Computed values

(110) VW3 surface in Fm-3m, 4.4 Å thick layer; DFT (r2SCAN); work function: 4.7 eV
HfNbTi3C5 in I4mm, (110) surface, 8.8 Å film; DFT (r2SCAN); work function: 4.0 eV
Ni5Al in P-62m, (10-10) surface, 7.4 Å film; DFT (r2SCAN); work function: 4.3 eV
(11-20) Co4NiCu surface in P3m1, 6.1 Å thick layer; DFT-PBEsol; work function: 4.6 eV